DFT results

[rev-vdW-DF2] R8 Ge in R-3, In substituting for Ge (site 2 of 2), 1 in 32: density of states within about 0.4 eV of the Fermi energy = 0.198 states/eV per atom
[PBEsol] Ge1 Si2 (11-20) surface in P3m1, 5.9 Å film, hydrogen-capped: ionisation energy = 4.73 eV